Computed values

TiPt5, (100)-oriented slab, about 10 Å thick by HISS -> calculated E_gap 0.0 eV
Mg3Au2Zn4 in C2/m by hybrid DFT (HSE06) -> calculated E_gap 0.0 eV
gallium monoselenide (GaSe) in Cmcm by DFT-LDA -> calculated E_gap 0.6 eV; vs lab value: GaSe (hexagonal): band gap 2.1 eV (300 K, direct)
CsO4Br in I41/amd, (001) surface, 14.8 Å film by hybrid DFT (HSE06) -> calculated E_gap 5.9 eV
MgLaPd in P-62m, (10-10) surface plane, 13.2 Å film by hybrid DFT (HSE06) -> calculated E_gap 0.0 eV
ScAgAs2, (101)-oriented slab, about 11 Å thick (on the ordered crystal's own axes), with Cd for the outermost Ag by HISS -> calculated E_gap 0.0 eV
Y3C in R-3m, (11-20) surface, 3.5 Å film by hybrid DFT (HSE06) -> calculated E_gap 0.0 eV
HfTi2Al4 in I4/mmm, (101) surface, 8.3 Å film by HISS -> calculated E_gap 0.0 eV